Q: What does HSE06 give for N on P's site next to S on P's site in zinc-blende GaP (F-43m) (charge 0, spin 1/2, about Cs symmetry, nucleus: Ga with 4 P at 2.36 to 2.37 Å, 7.33 Å from the atom with the most spin) (remark: this charge is never the stable one)?
A: The atomic spin population (Voronoi partitioning) is 0.013 electrons, the N_s↑ − N_s↓ in the atom's PAW sphere is 0.005 electrons, the spin-up minus spin-down p occupation in the atom's PAW sphere is 0.005 electrons and the N_d↑ − N_d↓ in the atom's PAW sphere is 0.001 electrons.